We ran r2SCAN on caesium perchlorate (space group P42/nmc) and found that its heat of formation is -0.75 eV atom⁻¹. Experimentally, CsClO4 (orthorhombic, Pnma) has a formation enthalpy of -103.86 kcal/mol (298 K).